Calculated properties

Task: estimate the DFT-r2SCAN result for orthorhombic InSc4N5 in Immm, no. 71 (+2.4% [001] uniaxial strain).
Answer: a 3.212 Å, cell length b 4.510 Å, lattice parameter c 16.41 Å, ρ_calc 5.095 g cm⁻³, ⟨dNN⟩ 2.249 Å and minimum first-shell coordination distance d_min of N 2.239 Å